HSE06 on r²SCAN geometries predicts that an O atom (bonded to 2 In and 2 Ga; 2.88 Å from the defect) at interstitial H (charge -1; as a hydroxyl; nearest metals In at 2.6 Å, Zn at 2.6 Å, Ga at 2.7 Å, In at 2.7 Å and In at 2.7 Å) in InGaZnO4 (amorphous) (remark: such values missed their lab check; a learned potential made the glass; metals trap two of the electrons, and in HSE06 such forms are almost never as stable as charge +1) has an oxygen-17 quadrupolar coupling C_Q of 2.12 MHz. r2SCAN predicts that an O atom (bonded to 1 Ga and 2 Zn; to 1 Ga and 3 Zn without the defect; 1.64 Å from the defect) at interstitial H (charge -1; as a hydroxyl; nearest metals Ga at 2.3 Å, Ga at 2.5 Å, Ga at 2.6 Å, Zn at 3.1 Å and Zn at 3.1 Å) in a-GaZnO (Ga:Zn = 1:2) (remark: such values missed their lab check; a learned potential made the glass; metals trap two of the electrons, and in HSE06 such forms are almost never as stable as charge +1) has an oxygen-17 quadrupolar coupling C_Q of 3.25 MHz and a quadrupolar asymmetry of 0.65. HSE06 on r²SCAN geometries gives an O atom (bonded to 1 In and 2 Ga at 1.87 to 2.14 Å) in amorphous mixed oxide of indium, gallium and zinc in the atomic proportions 2:2:1 (melt-quench model no. 7, without defects) (remark: such values missed their lab check; a learned potential made the glass) an oxygen-17 quadrupolar coupling C_Q of 5.28 MHz. HSE06 on r²SCAN geometries predicts that an O atom (bonded to 2 In and 1 Ga; 2.37 Å from the defect) at interstitial H (charge -1; as H on metal; nearest metals Ga at 1.6 Å, In at 1.9 Å, Ga at 2.7 Å, In at 2.9 Å and Ga at 3.0 Å) in amorphous In-Ga oxide (In:Ga = 1:1) (remark: such values missed their lab check; a learned potential made the glass; usually not the lowest form at this charge) has an oxygen-17 quadrupolar coupling C_Q of 3.50 MHz. LAK on r²SCAN geometries gives an O atom (bonded to 2 Ga and 1 Zn; 2.22 Å from the defect) at an O vacancy (charge +2; the missing O was bonded to 2 Ga and 1 Zn; nearest metals Ga at 2.1 Å, Zn at 2.4 Å, Zn at 3.1 Å, Ga at 3.2 Å and Zn at 3.5 Å) in amorphous mixed oxide of indium, gallium and zinc in the atomic proportions 1:1:2 (remark: such values missed their lab check; a learned potential made the glass) an oxygen-17 quadrupolar coupling C_Q of 4.83 MHz. r2SCAN gives an O atom (bonded to 1 Ga and 2 Zn; to 1 Ga and 3 Zn without the defect; 3.37 Å from the defect) at an O vacancy (charge +2; the missing O was bonded to 1 In and 3 Zn; nearest metals Zn at 2.0 Å, Zn at 2.3 Å, In at 2.4 Å, Zn at 2.6 Å and Zn at 3.3 Å) in amorphous mixed oxide of indium, gallium and zinc in the atomic proportions 1:1:4 (remark: such values missed their lab check; a learned potential made the glass) an oxygen-17 quadrupolar coupling C_Q of -3.08 MHz and a quadrupolar asymmetry of 0.17. LAK on r²SCAN geometries predicts that an O atom (bonded to 3 In; 2.72 Å from the defect) at an O vacancy (charge +2; the missing O was bonded to 3 In; nearest metals In at 2.2 Å, In at 2.3 Å, In at 2.3 Å, In at 3.6 Å and In at 3.6 Å) in a-InGaO (In:Ga = 3:1) (remark: such values missed their lab check; a learned potential made the glass) has an oxygen-17 quadrupolar coupling C_Q of 2.58 MHz. HSE06 on r²SCAN geometries predicts that an O atom (bonded to 2 Ga and 2 Zn; 3.81 Å from the defect) at an O vacancy (charge 0; the missing O was bonded to 2 In, 1 Ga and 1 Zn; nearest metals In at 1.8 Å, In at 1.9 Å, Ga at 2.2 Å, Zn at 2.5 Å and Ga at 3.6 Å) in amorphous In-Ga-Zn oxide (In:Ga:Zn = 1:3:2) (remark: such values missed their lab check; a learned potential made the glass) has an oxygen-17 quadrupolar coupling C_Q of -2.96 MHz. r2SCAN gives an O atom (bonded to 3 In; 3.98 Å from the defect) at an O vacancy (charge 0; the missing O was bonded to 3 In and 1 Ga; nearest metals Ga at 1.8 Å, In at 2.0 Å, In at 2.4 Å, In at 2.5 Å and Ga at 3.5 Å) in amorphous mixed oxide of indium, gallium and zinc in the atomic proportions 2:1:2 (remark: such values missed their lab check; a learned potential made the glass) an oxygen-17 quadrupolar coupling C_Q of 6.11 MHz and a quadrupolar asymmetry of 0.19. LAK on r²SCAN geometries gives an O atom (bonded to 3 In and 1 Zn; 3.65 Å from the defect) at an O vacancy (charge +2; the missing O was bonded to 1 In and 2 Zn; nearest metals Zn at 2.2 Å, In at 2.6 Å, Zn at 2.9 Å, Zn at 3.2 Å and In at 3.2 Å) in amorphous In-Ga-Zn oxide (In:Ga:Zn = 3:1:2) (remark: such values missed their lab check; a learned potential made the glass) an oxygen-17 quadrupolar coupling C_Q of 2.41 MHz. LAK on r²SCAN geometries predicts that an O atom (bonded to 2 In, 1 Ga and 1 Zn; 2.94 Å from the defect) at an O vacancy (charge 0; the missing O was bonded to 2 In, 1 Ga and 1 Zn; nearest metals Ga at 1.3 Å, In at 2.0 Å, In at 2.4 Å, Zn at 2.5 Å and In at 3.5 Å) in amorphous mixed oxide of indium, gallium and zinc in the atomic proportions 4:1:1 (remark: such values missed their lab check; a learned potential made the glass) has an oxygen-17 quadrupolar coupling C_Q of 1.48 MHz. LAK on r²SCAN geometries gives an O atom (bonded to 1 In and 3 Zn; 2.68 Å from the defect) at an O vacancy holding two H (charge +2; as one H on metal and a hydroxyl; the missing O was bonded to 1 In and 3 Zn; nearest metals Zn at 1.8 Å, In at 2.0 Å, Zn at 2.4 Å, Zn at 2.4 Å and In at 3.6 Å) in amorphous mixed oxide of indium, gallium and zinc in the atomic proportions 5:1:6 (remark: such values missed their lab check; a learned potential made the glass; includes a lasting rearrangement of the glass) an oxygen-17 quadrupolar coupling C_Q of 2.18 MHz. HSE06 on r²SCAN geometries predicts that an O atom (bonded to 2 In and 1 Ga; 2.91 Å from the defect) at interstitial H (charge -1; as a hydroxyl; nearest metals Zn at 2.4 Å, Zn at 2.6 Å, Ga at 2.7 Å, In at 2.8 Å and In at 2.8 Å) in amorphous mixed oxide of indium, gallium and zinc in the atomic proportions 4:2:3 (remark: such values missed their lab check; a learned potential made the glass; metals trap two of the electrons, and in HSE06 such forms are almost never as stable as charge +1) has an oxygen-17 quadrupolar coupling C_Q of 4.80 MHz. LAK on r²SCAN geometries gives an O atom (bonded to 1 In and 3 Zn; 3.33 Å from the defect) at interstitial H (charge -1; as a hydroxyl; nearest metals Zn at 2.2 Å, Zn at 2.4 Å, Zn at 2.4 Å, Zn at 2.4 Å and Zn at 2.4 Å) in a-InZnO (In:Zn = 1:3) (remark: such values missed their lab check; a learned potential made the glass; it may ionize in a larger cell; metals trap two of the electrons, and in HSE06 such forms are almost never as stable as charge +1) an oxygen-17 quadrupolar coupling C_Q of 1.35 MHz.